HSE run on Sr₂CN₂BrI in Cm, in the Ba₂CN₂BrI lattice finished: calculated band-gap energy = 4.5 eV
HSE run on molybdenum carbide (Mo₂C) in P-3m1, in the Ta₂C lattice finished: calculated band-gap energy = 0.0 eV; vs measured: unstrained MoC0.5 (alloy, β, hexagonal, P63/mmc): band gap = 0 eV (a metal, no gap)